DFT results

[DFT (LDA)] trigonal AlScP2 [P3m1]: single-crystal elastic constant C33 = 107.2 GPa, single-crystal elastic constant C44 = 9.07 GPa, Poisson's ratio ν_H in the Hill approximation = 0.402, polycrystalline P-wave velocity = 6.272 km s⁻¹, v_t (polycrystal) = 2.543 km s⁻¹, θ_D from elastic constants = 304.2 K